Computed values

compound & symmetry & system & functional & result \\
\hline
NiO$_6$Sb$_3$ & P1 & - & r2SCAN+U+rVV10 & magnetic moment 0.00 μB per atom \\
LaAu2InO4 & P-1 & no spin & DFT-r2SCAN & volume 15.5 Å³ per atom \\
Ir$_2$MnSn & I4/mmm & - & the RPA on formation and cohesion (on r2SCAN's orbitals) & cohesive energy by the RPA 5.43 eV per atom \\
Ba4Mn6BiSbAs6 & Immm & - & DFT-r2SCAN & magnetic moment 0.00 μB per atom \\
GeMn$_2$Se$_5$ & P2$_1$/m & - & r2SCAN+rVV10 & density 5.47 g/cm³; energy above competing phases 49 meV/atom; cohesive energy 3.61 eV/atom; states at Fermi level 0.31 per eV per atom \\
B$_4$NbTh & Cmmm & - & DFT-r2SCAN & bulk modulus 213 GPa \\
Rh$_2$Sb & Fm$\bar{3}$m & - & DFT-r2SCAN & density 10.08 g/cm³; energy above competing phases 4 meV/atom; cohesive energy 4.82 eV/atom; states at Fermi level 0.40 per eV per atom \\
CuFFeH$_2$O$_3$ & P$\bar{1}$ & - & r2SCAN+U+rVV10 & density 4.42 g/cm³; energy above competing phases 34 meV/atom \\
Fe3Ni24Ge5 & Pm-3m & - & DFT-r2SCAN & magnetic moment 0.60 μB per atom \\
BaMn2N2 & I4/mmm & - & DFT-HSE06 & magnetic moment 0.00 μB per atom \\
F$_{12}$H$_2$LiNaTi$_2$ & C2/c & - & G0W0 from r2SCAN & least direct gap by G0W0 from r2SCAN 9.26 eV; excess of the least direct gap over the band gap by G0W0 from r2SCAN 0.00 eV \\
CoFeGaNb & F$\bar{4}$3m & - & DFT-r2SCAN & volume 13.2 Å³ per atom \\
CrRhV$_4$ & P$\bar{3}$m1 & - & DFT-r2SCAN & density 7.53 g/cm³; energy above competing phases 34 meV/atom; cohesive energy 4.82 eV/atom; states at Fermi level 0.53 per eV per atom \\
Mg$_5$P$_3$ & R$\bar{3}$m & - & r2SCAN+rVV10 & volume 19.4 Å³ per atom \\
Fe$_3$H$_2$N$_3$ & P$\bar{1}$ & - & DFT-r2SCAN & calculated least direct gap 0.66 eV \\
Fe$_4$MnN$_5$ & Imm2 & - & DFT-r2SCAN & volume 10.9 Å³ per atom \\
Cu$_2$O$_4$Pb & P4$_2$/mmc & - & DFT-r2SCAN & magnetic moment 0.00 μB per atom \\
CrHfSn$_2$ & Pbam & spin-paired calculation & DFT-r2SCAN & density 10.19 g/cm³; cohesive energy 4.09 eV/atom; states at Fermi level 0.565 per eV per atom \\
HfSe$_3$Ti & R$\bar{3}$ & - & r2SCAN+rVV10 & density 6.84 g/cm³; energy above competing phases 83 meV/atom; cohesive energy 5.31 eV/atom; states at Fermi level 0.20 per eV per atom \\
FeIr$_5$ & Cmmm & - & DFT-r2SCAN & magnetic moment 0.00 μB per atom \\
GaO$_4$YZn & P$\bar{1}$ & - & DFT-r2SCAN & calculated least direct gap 2.95 eV \\
As$_2$CuO$_2$Y$_3$ & P2$_1$/m & - & r2SCAN+rVV10 & density 5.93 g/cm³; energy above competing phases 51 meV/atom; cohesive energy 5.98 eV/atom; states at Fermi level 0.05 per eV per atom \\
Mg$_3$O$_2$S & C2/m & - & r2SCAN+rVV10 & density 2.69 g/cm³; energy above competing phases 77 meV/atom; cohesive energy 4.88 eV/atom \\
Nb2MnFe3 & P63/mmc & - & DFT-r2SCAN & formation energy -0.03 eV per atom \\